Computed values

Formula	Case	Method	Remark	Result
bare Ru(0001)	HfI4 adsorbed on a full inhibitor layer of pyridine (bound by pyridine → pyridine*; 2.5 per nm²), 1.57 nm² cell	optB88-vdW//r²SCAN+rVV10	not checked against measurements	molecular adsorption energy (negative if bound) -0.77 eV
α-cristobalite SiO2(101) with 4.9 single silanols per nm²	band of the Si-O stretch of OH bonded to Si (mixed with the motion of the slab's own bonds; one mode per cell) at the reacting site after the step O-HfCl3* + N2H4 → O-HfCl2(NHNH2)* + HCl (earlier: HfCl4 binds at O-H and loses Cl as HCl), 1.6 nm² cell	PBEsol	the product may have lower forms	bond length averaged over the stretching bonds 1.623 Å
tetragonal GeO₂	silicon substituting for germanium	HSE06	-	sole stable charge state 0.00 e
polar dissociation of an isolated Si₂HCl₅ molecule to Si(SiCl₃)Cl₂⁺ and H⁻ by electron impact	parent molecule: pentachlorodisilane	B2GP-PLYP-D3(BJ)//ωB97X-D3(BJ)	not checked against measurements	0 K thermochemical limit for the reaction 10.65 eV